Calculated properties

Q: What does r2SCAN+rVV10 give for BaPdIn3 (Cmcm)?
A: The average volume per atom is 26.6 Å³/atom.

Task: estimate the r²SCAN result for Nd3CuO (Cmcm).
Answer: average volume per atom 22.8 Å³/atom

Task: estimate the r2SCAN+U+rVV10 result for BaMn4Cl12 (Im-3).
Answer: average volume per atom 24.0 Å³/atom

Task: estimate the r²SCAN result for Ti2SbP (P63/mmc).
Answer: average volume per atom 18.0 Å³/atom